Simulation summary

With r2SCAN, we obtain for PuCeNa2S4 (space group P2/m) a cerium 5d occupation number per atom of 1.7, a cerium 4f occupation number per atom of 1.2, a centroid of the occupied Ce 4f PDOS (E_VBM = 0) of -0.29 eV, a plutonium 6d occupation number per atom of 2.0, a plutonium 5f occupation number per atom of 5.3 and a centroid of the occupied Pu 5f PDOS (E_VBM = 0) of -1.17 eV.
Calculations on Zn2Au3Nb (space group P4/mmm) with r2SCAN yield a niobium 4d occupation number per atom of 4.4, an EF-referenced center of mass of the occupied Nb 4d partial DOS of -2.26 eV, a gold 5d occupation number per atom of 9.7, an EF-referenced center of mass of the occupied Au 5d partial DOS of -5.15 eV, a zinc 3d occupation number per atom of 10 and an EF-referenced center of mass of the occupied Zn 3d partial DOS of -7.84 eV.
With r2SCAN, we obtain for CdGeN2 (space group I-42d) a cadmium 4d occupation number per atom of 10, a centroid of the occupied Cd 4d PDOS (E_VBM = 0) of -7.24 eV, a germanium 4s occupation number per atom of 1.0, a centroid of the occupied Ge 4s PDOS (E_VBM = 0) of -10.75 eV, a germanium 4p occupation number per atom of 1.3 and a centroid of the occupied Ge 4p PDOS (E_VBM = 0) of -4.32 eV.
With r2SCAN, we obtain for Ca5P8 (space group C2/m) a phosphorus 3p occupation number per atom of 4.1 and a centroid of the occupied P 3p PDOS (E_VBM = 0) of -2.30 eV.
With r2SCAN, we obtain for AlInY2C (space group P4/mmm) an aluminum 3p occupation number per atom of 1.8, a carbon 2p occupation number per atom of 3.6 and an EF-referenced center of mass of the occupied C 2p partial DOS of -3.26 eV.
Calculations on Ga2ZnSr (space group Pnma) with r2SCAN yield a zinc 3d occupation number per atom of 10, an EF-referenced center of mass of the occupied Zn 3d partial DOS of -7.29 eV, a gallium 4s occupation number per atom of 1.3, an EF-referenced center of mass of the occupied Ga 4s partial DOS of -6.28 eV, a gallium 4p occupation number per atom of 2.8 and an EF-referenced center of mass of the occupied Ga 4p partial DOS of -2.29 eV.
With r2SCAN, we obtain for TiFeKSe3 (space group P21/m) a selenium 4p occupation number per atom of 4.8 and an EF-referenced center of mass of the occupied Se 4p partial DOS of -3.50 eV.
Calculations on CrInCdS4 (space group Imma) with r2SCAN yield a cadmium 4d occupation number per atom of 10, a centroid of the occupied Cd 4d PDOS (E_VBM = 0) of -7.86 eV, an indium 5s occupation number per atom of 0.9, a centroid of the occupied In 5s PDOS (E_VBM = 0) of -6.07 eV, an indium 5p occupation number per atom of 1.6 and a chromium 3d occupation number per atom of 4.6.
With r²SCAN+rVV10, we obtain for Ba3SbP (space group Cmmm) a barium 5p occupation number per atom of 6.0, a centroid of the occupied Ba 5p PDOS (E_VBM = 0) of -13.89 eV, an antimony 5s occupation number per atom of 1.8, a centroid of the occupied Sb 5s PDOS (E_VBM = 0) of -8.13 eV, an antimony 5p occupation number per atom of 4.9 and a centroid of the occupied Sb 5p PDOS (E_VBM = 0) of -1.34 eV.
Calculations on FeHf5Sb2 (space group I4/mcm) with r2SCAN yield a hafnium 5d occupation number per atom of 3.2, an EF-referenced center of mass of the occupied Hf 5d partial DOS of -1.95 eV, an iron 3d occupation number per atom of 6.6, an EF-referenced center of mass of the occupied Fe 3d partial DOS of -2.62 eV, an antimony 5s occupation number per atom of 1.4 and an EF-referenced center of mass of the occupied Sb 5s partial DOS of -10.57 eV.
With r²SCAN+rVV10, we obtain for Y6RuI10 (space group P-1) an yttrium 4d occupation number per atom of 2.0, a ruthenium 4d occupation number per atom of 7.3, a centroid of the occupied Ru 4d PDOS (E_VBM = 0) of -2.17 eV, an iodine 5p occupation number per atom of 5.3 and a centroid of the occupied I 5p PDOS (E_VBM = 0) of -4.15 eV.
With r2SCAN, we obtain for LaPdSbO6 (space group P-31c) an antimony 5s occupation number per atom of 0.7, a centroid of the occupied Sb 5s PDOS (E_VBM = 0) of -7.59 eV, an antimony 5p occupation number per atom of 1.0, a centroid of the occupied Sb 5p PDOS (E_VBM = 0) of -4.48 eV, an oxygen 2p occupation number per atom of 4.9 and a centroid of the occupied O 2p PDOS (E_VBM = 0) of -2.46 eV.